When gaseous Ga(NHMe)3 (name: tris(methylamido)gallium) is calculated with binary-encounter-Bethe (BEB) theory on G0W0 levels//ωB97X-D3(BJ) (remark: not checked against measurements), the total electron-impact ionization cross section at 70 eV is 20.4 Å², the total electron-impact ionization cross section at 100 eV is 20.0 Å², the total electron-impact ionization cross section at 200 eV is 16.2 Å², the total electron-impact ionization cross section at 500 eV is 9.80 Å² and the total electron-impact ionization cross section at 1000 eV is 6.06 Å².
We ran binary-encounter-Bethe (BEB) theory on G0W0 levels//ωB97X-D3(BJ) on gaseous Cu(NH2)2 (name: diamidocopper) (remark: not checked against measurements) and found that its total electron-impact ionization cross section at 70 eV is 9.50 Å², its total electron-impact ionization cross section at 100 eV is 9.64 Å², its total electron-impact ionization cross section at 200 eV is 8.44 Å², its total electron-impact ionization cross section at 500 eV is 5.56 Å² and its total electron-impact ionization cross section at 1000 eV is 3.58 Å².
When gaseous BH2(NiPr2) (name: (diisopropylamino)borane) is calculated with binary-encounter-Bethe (BEB) theory on G0W0 levels//ωB97X-D3(BJ) (remark: not checked against measurements), the total electron-impact ionization cross section at 70 eV is 22.3 Å², the total electron-impact ionization cross section at 100 eV is 21.6 Å², the total electron-impact ionization cross section at 200 eV is 17.0 Å², the total electron-impact ionization cross section at 500 eV is 9.90 Å² and the total electron-impact ionization cross section at 1000 eV is 5.98 Å².
We ran binary-encounter-Bethe (BEB) theory on G0W0 levels//ωB97X-D3(BJ) on gaseous TiMe4 (name: tetramethyltitanium) (remark: not checked against measurements) and found that its total electron-impact ionization cross section at 70 eV is 18.0 Å², its total electron-impact ionization cross section at 100 eV is 17.3 Å², its total electron-impact ionization cross section at 200 eV is 13.6 Å², its total electron-impact ionization cross section at 500 eV is 7.89 Å² and its total electron-impact ionization cross section at 1000 eV is 4.77 Å².
When gaseous InH3(NH3) (name: amminetrihydridoindium) is calculated with binary-encounter-Bethe (BEB) theory on G0W0 levels//ωB97X-D3(BJ) (remark: not checked against measurements), the total electron-impact ionization cross section at 70 eV is 9.19 Å², the total electron-impact ionization cross section at 100 eV is 8.91 Å², the total electron-impact ionization cross section at 200 eV is 7.19 Å², the total electron-impact ionization cross section at 500 eV is 4.36 Å² and the total electron-impact ionization cross section at 1000 eV is 2.70 Å².
When gaseous WCl5(NiPr2) (name: pentachloro(diisopropylamido)tungsten) is calculated with binary-encounter-Bethe (BEB) theory on Hartree-Fock orbitals with an ωB97M-V threshold (remark: not checked against measurements), the total electron-impact ionization cross section at 70 eV is 35.5 Å², the total electron-impact ionization cross section at 100 eV is 34.6 Å², the total electron-impact ionization cross section at 200 eV is 27.5 Å², the total electron-impact ionization cross section at 500 eV is 16.1 Å² and the total electron-impact ionization cross section at 1000 eV is 9.71 Å².
When gaseous TiI3 (name: titanium triiodide) is calculated with binary-encounter-Bethe (BEB) theory on G0W0 levels//ωB97X-D3(BJ) (remark: not checked against measurements), the total electron-impact ionization cross section at 70 eV is 19.6 Å², the total electron-impact ionization cross section at 100 eV is 18.0 Å², the total electron-impact ionization cross section at 200 eV is 13.3 Å², the total electron-impact ionization cross section at 500 eV is 7.37 Å² and the total electron-impact ionization cross section at 1000 eV is 4.37 Å².
When gaseous Sc(SiH3)Cl2 (name: dichloro(silyl)scandium) is calculated with binary-encounter-Bethe (BEB) theory on G0W0 levels//ωB97X-D3(BJ) (remark: not checked against measurements), the total electron-impact ionization cross section at 70 eV is 15.4 Å², the total electron-impact ionization cross section at 100 eV is 14.5 Å², the total electron-impact ionization cross section at 200 eV is 11.0 Å², the total electron-impact ionization cross section at 500 eV is 6.23 Å² and the total electron-impact ionization cross section at 1000 eV is 3.72 Å².
We ran binary-encounter-Bethe (BEB) theory on G0W0 levels//ωB97X-D3(BJ) on gaseous Ru(OH)2 (name: dihydroxoruthenium) (remark: not checked against measurements) and found that its total electron-impact ionization cross section at 70 eV is 10.3 Å², its total electron-impact ionization cross section at 100 eV is 10.3 Å², its total electron-impact ionization cross section at 200 eV is 8.64 Å², its total electron-impact ionization cross section at 500 eV is 5.32 Å² and its total electron-impact ionization cross section at 1000 eV is 3.29 Å².
When gaseous P(OMe) (name: methoxophosphorus) is calculated with binary-encounter-Bethe (BEB) theory on G0W0 levels//ωB97X-D3(BJ) (remark: not checked against measurements), the total electron-impact ionization cross section at 70 eV is 8.32 Å², the total electron-impact ionization cross section at 100 eV is 8.05 Å², the total electron-impact ionization cross section at 200 eV is 6.35 Å², the total electron-impact ionization cross section at 500 eV is 3.71 Å² and the total electron-impact ionization cross section at 1000 eV is 2.25 Å².
When gaseous Si(OH)2(OMe) (name: dihydroxo(methoxo)silicon) is calculated with binary-encounter-Bethe (BEB) theory on G0W0 levels//ωB97X-D3(BJ) (remark: not checked against measurements), the total electron-impact ionization cross section at 70 eV is 11.5 Å², the total electron-impact ionization cross section at 100 eV is 11.5 Å², the total electron-impact ionization cross section at 200 eV is 9.52 Å², the total electron-impact ionization cross section at 500 eV is 5.78 Å² and the total electron-impact ionization cross section at 1000 eV is 3.55 Å².
When gaseous ZnEt2(SMe2) (name: (dimethyl sulfide)diethylzinc) is calculated with binary-encounter-Bethe (BEB) theory on G0W0 levels//ωB97X-D3(BJ) (remark: not checked against measurements), the total electron-impact ionization cross section at 70 eV is 25.4 Å², the total electron-impact ionization cross section at 100 eV is 24.8 Å², the total electron-impact ionization cross section at 200 eV is 20.1 Å², the total electron-impact ionization cross section at 500 eV is 12.2 Å² and the total electron-impact ionization cross section at 1000 eV is 7.51 Å².
When gaseous Ir(OH)3 (name: trihydroxoiridium) is calculated with binary-encounter-Bethe (BEB) theory on G0W0 levels//ωB97X-D3(BJ) (remark: not checked against measurements), the total electron-impact ionization cross section at 70 eV is 12.9 Å², the total electron-impact ionization cross section at 100 eV is 12.9 Å², the total electron-impact ionization cross section at 200 eV is 10.7 Å², the total electron-impact ionization cross section at 500 eV is 6.60 Å² and the total electron-impact ionization cross section at 1000 eV is 4.07 Å².
When gaseous TiCl2(NMe2)2 (name: dichlorobis(dimethylamido)titanium) is calculated with binary-encounter-Bethe (BEB) theory on G0W0 levels//ωB97X-D3(BJ) (remark: not checked against measurements), the total electron-impact ionization cross section at 70 eV is 27.7 Å², the total electron-impact ionization cross section at 100 eV is 26.8 Å², the total electron-impact ionization cross section at 200 eV is 21.2 Å², the total electron-impact ionization cross section at 500 eV is 12.4 Å² and the total electron-impact ionization cross section at 1000 eV is 7.49 Å².
When gaseous VPhCl3 (name: trichloro(phenyl)vanadium) is calculated with binary-encounter-Bethe (BEB) theory on G0W0 levels//ωB97X-D3(BJ) (remark: not checked against measurements), the total electron-impact ionization cross section at 70 eV is 27.4 Å², the total electron-impact ionization cross section at 100 eV is 26.6 Å², the total electron-impact ionization cross section at 200 eV is 21.0 Å², the total electron-impact ionization cross section at 500 eV is 12.2 Å² and the total electron-impact ionization cross section at 1000 eV is 7.41 Å².
When gaseous SiMe2F(NHSiMe3) (name: fluorodimethyl(trimethylsilylamino)silane) is calculated with binary-encounter-Bethe (BEB) theory on G0W0 levels//ωB97X-D3(BJ) (remark: not checked against measurements), the total electron-impact ionization cross section at 70 eV is 25.3 Å², the total electron-impact ionization cross section at 100 eV is 24.7 Å², the total electron-impact ionization cross section at 200 eV is 19.6 Å², the total electron-impact ionization cross section at 500 eV is 11.5 Å² and the total electron-impact ionization cross section at 1000 eV is 6.94 Å².
We ran binary-encounter-Bethe (BEB) theory on G0W0 levels//ωB97X-D3(BJ) on gaseous AuCl(PMe3) (name: chloro(trimethylphosphine)gold) (remark: not checked against measurements) and found that its total electron-impact ionization cross section at 70 eV is 23.7 Å², its total electron-impact ionization cross section at 100 eV is 22.8 Å², its total electron-impact ionization cross section at 200 eV is 17.9 Å², its total electron-impact ionization cross section at 500 eV is 10.4 Å² and its total electron-impact ionization cross section at 1000 eV is 6.30 Å².
We ran binary-encounter-Bethe (BEB) theory on G0W0 levels//ωB97X-D3(BJ) on gaseous Ru(allyl)I(CO)3 (name: (allyl)tricarbonyliodoruthenium) (remark: not checked against measurements) and found that its total electron-impact ionization cross section at 70 eV is 28.2 Å², its total electron-impact ionization cross section at 100 eV is 27.4 Å², its total electron-impact ionization cross section at 200 eV is 22.0 Å², its total electron-impact ionization cross section at 500 eV is 13.0 Å² and its total electron-impact ionization cross section at 1000 eV is 7.95 Å².
When gaseous ScCp2(SH) (name: bis(cyclopentadienyl)(sulfanyl)scandium) is calculated with binary-encounter-Bethe (BEB) theory on Hartree-Fock orbitals with an ωB97M-V threshold (remark: not checked against measurements), the total electron-impact ionization cross section at 70 eV is 28.7 Å², the total electron-impact ionization cross section at 100 eV is 27.6 Å², the total electron-impact ionization cross section at 200 eV is 21.7 Å², the total electron-impact ionization cross section at 500 eV is 12.6 Å² and the total electron-impact ionization cross section at 1000 eV is 7.62 Å².
We ran binary-encounter-Bethe (BEB) theory on G0W0 levels//ωB97X-D3(BJ) on gaseous IrOBr4 (name: tetrabromooxoiridium) (remark: not checked against measurements) and found that its total electron-impact ionization cross section at 70 eV is 23.9 Å², its total electron-impact ionization cross section at 100 eV is 22.7 Å², its total electron-impact ionization cross section at 200 eV is 17.5 Å², its total electron-impact ionization cross section at 500 eV is 10.0 Å² and its total electron-impact ionization cross section at 1000 eV is 6.03 Å².
When gaseous SnCl2Br (name: bromodichlorotin) is calculated with binary-encounter-Bethe (BEB) theory on G0W0 levels//ωB97X-D3(BJ) (remark: not checked against measurements), the total electron-impact ionization cross section at 70 eV is 14.9 Å², the total electron-impact ionization cross section at 100 eV is 13.9 Å², the total electron-impact ionization cross section at 200 eV is 10.4 Å², the total electron-impact ionization cross section at 500 eV is 5.79 Å² and the total electron-impact ionization cross section at 1000 eV is 3.43 Å².
When gaseous Mn(OH)2 (name: dihydroxomanganese) is calculated with binary-encounter-Bethe (BEB) theory on G0W0 levels//ωB97X-D3(BJ) (remark: not checked against measurements), the total electron-impact ionization cross section at 70 eV is 7.92 Å², the total electron-impact ionization cross section at 100 eV is 8.13 Å², the total electron-impact ionization cross section at 200 eV is 7.12 Å², the total electron-impact ionization cross section at 500 eV is 4.59 Å² and the total electron-impact ionization cross section at 1000 eV is 2.90 Å².
We ran binary-encounter-Bethe (BEB) theory on G0W0 levels//ωB97X-D3(BJ) on gaseous Te(SMe)2 (name: bis(methanethiolato)tellurium) (remark: not checked against measurements) and found that its total electron-impact ionization cross section at 70 eV is 20.2 Å², its total electron-impact ionization cross section at 100 eV is 18.8 Å², its total electron-impact ionization cross section at 200 eV is 13.9 Å², its total electron-impact ionization cross section at 500 eV is 7.76 Å² and its total electron-impact ionization cross section at 1000 eV is 4.60 Å².
When gaseous TiF4(PMe3) (name: tetrafluoro(trimethylphosphine)titanium) is calculated with binary-encounter-Bethe (BEB) theory on G0W0 levels//ωB97X-D3(BJ) (remark: not checked against measurements), the total electron-impact ionization cross section at 70 eV is 19.7 Å², the total electron-impact ionization cross section at 100 eV is 20.1 Å², the total electron-impact ionization cross section at 200 eV is 17.0 Å², the total electron-impact ionization cross section at 500 eV is 10.6 Å² and the total electron-impact ionization cross section at 1000 eV is 6.56 Å².